Computed values

* calcium bismuth oxide CaBi$_{2}$O$_{4}$ in C2/m: r²SCAN maximum phonon frequency 576 1/cm, maximum ω$_{LO}$(Γ) 576 1/cm, mean phonon frequency 268 1/cm, Debye temperature from the mean lattice vibrational frequency 515 K, largest frequency gap in the phonon band structure 0 1/cm, zero-point energy 49.9 meV/atom